Calculated properties

formula; symmetry; case; theory; remark; substitutional energy [eV]
rhombohedral potassium metaniobate; No. 160; In_Nb, site fraction 1/7; AM05; doubtful: it includes the strain energy of another functional's geometry; 7.8
TiAl3-type Pd3In; No. 139; Sn_In, site fraction 1/8; r²SCAN+D3(BJ); -; -0.1